According to DFT-r2SCAN, V_{S}^0 in MgLi2GeS4 (space group I-4) (32-atom cell, from the pure elements) has a defect formation energy of 2.6 eV.

At the DFT-PBEsol level, Al_{Ga}^0 in SnAl3Ga2Sr5 (space group P-6m2) (33-atom cell, from the pure elements) shows a defect formation energy of 0.5 eV.

According to r2SCAN-L, V_{Mo}^0 (site 1 of 3) in AlIrRuMo5 (space group Pmm2) (32-atom cell, from the pure elements) (remark: doubtful: it includes the strain energy of another functional's geometry) has a defect formation energy of 2.5 eV.

At the DFT-PBEsol level, Te_{Zn}^0 (next to 4 S) in ordered Cd0.6Zn0.4S0.8Te0.2 (space group Imm2) (30-atom cell, from the pure elements) shows a defect formation energy of 3.0 eV.

At the DFT-r2SCAN level, V_{Ba}^0 in Fe2BaC2 (space group I4/mmm) (25-atom cell, from the pure elements) (remark: doubtful: it includes the strain energy of another functional's geometry) shows a defect formation energy of 1.3 eV.

At the DFT-HSE06 level, V_{Mg}^0 in Cu9YMg2 (space group C2/m) (36-atom cell, from the pure elements) (remark: doubtful: it includes the strain energy of another functional's geometry) shows a defect formation energy of 1.7 eV.

At the DFT-r2SCAN level, Cu_{Ir}^0 in CuIr2La2 (space group C2/m) (30-atom cell, from the pure elements) shows a defect formation energy of 1.1 eV.

According to PET-OMat-S (machine-learned potential), Se_{Cr}^0 in CrAsSe (space group Pca21) (24-atom cell, from the pure elements) has a defect formation energy of 1.2 eV.

According to mBEEF, Pt_{Ni}^0 in NiPtCoSi3 (space group R3m) (24-atom cell, from the pure elements) (remark: doubtful: it includes the strain energy of another functional's geometry) has a defect formation energy of -0.5 eV.

According to DFT-PBEsol, V_{Zr}^0 (site 2 of 2) in Pd4Zr3Sb4 (space group I-42m) (33-atom cell, from the pure elements) has a defect formation energy of 3.8 eV.

At the rev-vdW-DF2 level, N_{i}^0 in Cu4PdSb (space group F-43m) (24-atom cell, from the pure elements) (remark: doubtful: it includes the strain energy of another functional's geometry) shows a defect formation energy of 1.8 eV.

According to PET-OMAD-S (machine-learned potential), V_{Ag}^0 (site 1 of 4) in In3Ag7 (space group P-1) (30-atom cell, In-rich) has a defect formation energy of 0.4 eV.

According to DFT (LDA), v_{V}^0 in ordered Hf0.5Zr0.5V2 (space group F-43m) (24-atom cell, from the pure elements) (remark: doubtful: it includes the strain energy of another functional's geometry) has a defect formation energy of 2.4 eV.

At the DFT-HSE06 level, a neutral Ca-on-La antisite (site 1 of 4) in CaLa9Y2 (space group P4/mmm) (24-atom cell, from the pure elements) (remark: doubtful: it includes the strain energy of another functional's geometry) shows a defect formation energy of 0.0 eV.

At the DFT-HSE06 level, a neutral Cu interstitial in PtAu2Cu4 (space group I4/mmm) (28-atom cell, from the pure elements) (remark: doubtful: it includes the strain energy of another functional's geometry) shows a defect formation energy of -0.4 eV.

According to PET-OMat-S (machine-learned potential), Cu_{i}^0 in Ga3In4N7 (space group R3m) (42-atom cell, from the pure elements) has a defect formation energy of 2.7 eV.

At the DFT-r2SCAN level, a neutral Mn vacancy (site 1 of 2) in Mn3Pd12Sb (space group P4/mmm) (32-atom cell, from the pure elements) shows a defect formation energy of 2.8 eV.

According to DFT (LDA), Li_{Se}^0 (3-fold site) in ThLi2Cs2Se4 (space group C2/m) (27-atom cell, from the pure elements) (remark: doubtful: it includes the strain energy of another functional's geometry) has a defect formation energy of 5.2 eV.

At the DFT-HSE06 level, V_{Mg}^0 (site 1 of 3) in ordered Mg0.5Cd0.5S (space group P3m1) (48-atom cell, from the pure elements) (remark: doubtful: it includes the strain energy of another functional's geometry) shows a defect formation energy of 6.3 eV.

At the DFT-HSE06 level, Zr_{Nb}^0 (site 1 of 2) in Nb3ZrN4 (space group P-6m2) (32-atom cell, from the pure elements) (remark: doubtful: it includes the strain energy of another functional's geometry) shows a defect formation energy of -1.1 eV.

At the SevenNet-l3i5 (machine-learned potential) level, a neutral Ba vacancy in BaCaLa2Rh (space group P4/mmm) (30-atom cell, from the pure elements) shows a defect formation energy of 0.3 eV.

According to MS1, V_{Hg}^0 (site 1 of 2) in Zn2HgS3 (space group R3) (24-atom cell, from the pure elements) (remark: doubtful: it includes the strain energy of another functional's geometry) has a defect formation energy of 2.6 eV.

At the DFT-HSE06 level, a neutral Mn-on-Sc antisite in Sc3Zr3MnAs2 (space group P31m) (27-atom cell, from the pure elements) (remark: doubtful: it includes the strain energy of another functional's geometry) shows a defect formation energy of -1.8 eV.

At the DFT-r2SCAN level, a neutral F vacancy in CaAuF4 (space group I4/mcm) (24-atom cell, from the pure elements) shows a defect formation energy of 2.4 eV.